First-principles data

| formula | symmetry | system | functional | surface energy per unit area [J/m²] |
|---|---|---|---|---|
| Ba5Mg | C2/m | (100) facet, film thickness 6.8 Å | DFT-r2SCAN | 0.32 |